| compound | symmetry | system | functional | remark | result |
|---|---|---|---|---|---|
| AlB2N3 | I-4m2 | +0.75% biaxial strain in the (110) plane | r2SCAN | - | (110) out-of-plane strain -0.550 % |
| Au4Cu | I4/mmm | - | EAM (force field) | - | V/N 16 Å³ per atom |
| Sn8RuMn3 | P422 | - | mBEEF | doubtful: it includes the strain energy of another functional's geometry | formation energy -0.1 eV atom⁻¹ |
| LuY3O6 | P3m1 | - | PBEsol | - | bulk modulus 154 GPa |
| Mo2Ti | Fd-3m | - | optB88-vdW | - | softest optical mode frequency at q = 0 (negative if unstable) 147.6 1/cm |
| AlSiTe3 | P-31m | - | HISS+SOC | - | calculated min. direct gap 1.829 eV |
| YIr3B2 | P6/mmm | - | PET-OMat-S (machine-learned potential) | - | softest optical mode frequency at q = 0 (negative if unstable) 64.40 1/cm |
| Sc4Sb3Se | Cmmm | - | HSE06 | - | softest optical mode frequency at q = 0 (negative if unstable) 72.02 1/cm |
| Pt2FeMn | I-4m2 | - | r2SCAN | without LO-TO splitting | highest phonon wavenumber at q = 0 (without LO–TO splitting) 225 1/cm |
| AgRh2Sc3 | P4/mmm | - | MACE-MPA-0 (machine-learned potential) | - | elastic modulus C44 42.82 GPa; Hill-averaged Poisson ratio 0.326; longitudinal sound speed in the polycrystalline material 4.671 km s⁻¹; transverse elastic wave velocity in the polycrystal 2.371 km s⁻¹; Debye temperature ΘD from the average sound velocity 301.8 K |
| MoHfS3Te | P3m1 | - | optB86b-vdW | - | electronic density of states near the Fermi level (within about 0.2 eV) 0.212 states/eV per atom |
| In3GaN4 | I-42m | +3% biaxial strain in the (001) plane, other dimensions held | GFN1-xTB (tight binding) | - | energy relative to the unstrained structure 15.23 meV atom⁻¹; mean biaxial stress (tension positive) 4.766 GPa |
| MgZn3Se2STe | Cm | - | HSE06 | - | V/N 25 Å³ per atom |
| half-Heusler IrHfSb | - | - | HSE06 | - | V/N 21 Å³ per atom |
| NaMg2InS4 | I-42m | - | r2SCAN | - | orientationally averaged effective hole mass (harmonic average) 0.842 m0; ω_max(Γ) of the simulation cell 334.2 1/cm |
| AlRbSi | P63/mmc | - | PBEsol | - | elastic modulus C33 45.47 GPa; elastic modulus C44 12.77 GPa; Hill-averaged Poisson ratio 0.219; longitudinal sound speed in the polycrystalline material 4.951 km s⁻¹; transverse elastic wave velocity in the polycrystal 2.969 km s⁻¹; Debye temperature ΘD from the average sound velocity 316.0 K |